| crystal | symmetry | system | functional | result |
|---|---|---|---|---|
| NiRhPdGa | F-43m | - | PET-OMat-S (machine-learned potential) | isotropic shear modulus μ (Hill approximation) 43.27 GPa; Young's modulus E in the Hill approximation 120.2 GPa; elastic constant C11 192.6 GPa; elastic constant C12 174.0 GPa; elastic constant C44 104.0 GPa; ν (Hill average) 0.389 |
| Lu2S3 | R-3m | +1% biaxial strain in the (0001) plane | rev-vdW-DF2 | hole effective mass (harmonic mean over directions) 0.756 mₑ; elastic strain energy 1.685 meV/atom; average of the two in-plane principal stresses (tension taken as positive) 1.200 GPa |